Within r2SCAN+rVV10, CoVSe3 (#40) is found to have an average volume per atom of 22.1 A^3/atom.

Sc2TiIr3 (Cmmm) was studied in r²SCAN, where its electronic density of states N(EF) with SO coupling equals 0.60 per eV per atom and its E_coh (SOC) equals 6.32 eV atom⁻¹.

Within r²SCAN, HfZr2Pt9 (#123) is found to have a λ at the reflectance dip of 540 nm and a minimum reflectance of the dip of 54 %.

Within r²SCAN, ZnIrAsO6 (#163) is found to have a shear modulus G of 67.5 GPa, a Young's modulus E of 178 GPa, a Poisson ratio (ν) of 0.32, a ρ of 7.54 g/cc, an inverse volume compressibility of 148 GPa and a universal anisotropy index A^U of 0.84.

Na5AuAs2 (#166) was studied in r²SCAN, where its heat of formation equals -0.57 eV atom⁻¹.

Within r²SCAN, NiPdAs (#62) is found to have a dNN(Ni–As) of 2.32 Å and a dNN(Pd–As) of 2.52 Å.

KHgSbBr6 (#149) was studied in r2SCAN+rVV10, where its energy separation ΔE to the next valence band equals 0.49 eV.

coronene (C24H12) was studied in r2SCAN+rVV10, where its dNN(C–H) equals 1.08 Å and its NN C–C separation equals 1.37 Å.

Cr2AlSi3 (#99) was studied in r²SCAN, where its shear modulus G equals 130 GPa, its Young's modulus E equals 316 GPa, its Poisson ratio (ν) equals 0.22, its ρ equals 4.92 g/cc, its inverse volume compressibility equals 189 GPa and its universal anisotropy index A^U equals 2.4.

La4Bi2PTe (P2/m) was studied in r2SCAN+rVV10, where its elastic modulus c44 equals 50.9 GPa, its elastic modulus c55 equals 50.5 GPa, its elastic modulus c66 equals 36.8 GPa, its elastic modulus c15 equals -21.1 GPa, its elastic modulus c25 equals 20.7 GPa and its elastic modulus c35 equals 0.2 GPa.

Within r²SCAN, BeSnAsP (#9) is found to have a tin 5s occupation number per atom of 1.3, a barycentre of the filled part of the Sn 5s band referenced to the valence band edge Ev of -7.97 eV, a tin 5p occupation number per atom of 2.2, an arsenic 4s occupation number per atom of 1.4, a barycentre of the filled part of the As 4s band referenced to the valence band edge Ev of -10.96 eV and an arsenic 4p occupation number per atom of 3.6.

Within r²SCAN, YMg2Zn (F-43m) (remark: metallic, and in good metals electrons carry most of the heat) is found to have a K/G of 1.57, a longitudinal wave velocity of 4.96 km s⁻¹, a sound velocity vT (shear mode) of 2.91 km s⁻¹, an average elastic wave velocity vm of 3.23 km s⁻¹, a Debye temperature TD of 345 K and a κL,min of 0.77 W/m-K.